First-principles data

We ran hybrid DFT (HSE06) on C on O's site next to Ga on Si's site in alpha-quartz SiO2 [P3221] (charge -1, spin 1, about C1 symmetry, nucleus: O with 2 Si at 1.62 to 1.63 Å, 2.75 Å from the atom with the most spin) and found that its ¹⁷O HFC principal value A$_{ii}$ (lowest in magnitude) is -0.27 MHz, its intermediate-magnitude principal value of the ¹⁷O hyperfine tensor is 0.86 MHz, its ¹⁷O principal hyperfine coupling constant (largest in magnitude) is -4.69 MHz and its core contribution to the ¹⁷O Fermi contact term is 1.51 MHz.